Computed values

* X1-Gd₂SiO₅(1 0 1̄), O termination above 2 O: r²SCAN outer atoms move out from slab middle (O) -0.04 Å